Simulation summary

H-terminated Si(110) except at the reaction site, reaction AlCl3(g) → AlCl2* + Cl* (dissociative adsorption) at two bonded surface atoms (bare Si and bare Si), 1.25 nm² simulation cell | transition-state theory on r2SCAN+rVV10 (remark: this method missed its lab check on barriers; a higher saddle may lie on the way; the saddle covers only a later part of the step) | lg(k/s⁻¹), path start → TS, at 1000 °C 12.5
α-quartz SiO2(0001) with 9.7 OH per nm², all in geminal Si(OH)2 pairs, etch step (*O)2Si(OH)2 + HF(g) + NH3(g) → (*O)SiF(OH)2 + *OH + NH3(g) (HF breaking the Si-O back bond, with NH3 as the proton's relay), in-plane supercell area: 1.44 nm2 | transition-state theory on RPBE//r2SCAN+rVV10 (remark: r2SCAN+rVV10 missed its lab check on barriers; a lower path may exist; the products lie above the transition state) | log10(k/s⁻¹) from the adsorbed state at 25 °C -24.5 | log10(k/s⁻¹) from the adsorbed state at 250 °C -9.1 | log10(k/s⁻¹) from the adsorbed state at 600 °C -0.9
otherwise hydrogen-covered silicon (001)-(2×1) surface, reaction GeH3* → GeH* + H2(g) (elimination from an adsorbed fragment; the group's H leaves with one of its own H atoms) at the two atoms of one dimer (Ge-GeH3 and Ge-H), 2.36 nm² simulation cell | transition-state theory on RPBE//r2SCAN+rVV10 (remark: not checked against measurements; a lower path may exist) | log10 of k in 1/s for the activated step at a temperature of 400 °C 0.4 | log10 of k in 1/s for the activated step at a temperature of 600 °C 3.4 | log10 of k in 1/s for the activated step at a temperature of 800 °C 5.3 | log10 of k in 1/s for the activated step at a temperature of 1000 °C 6.6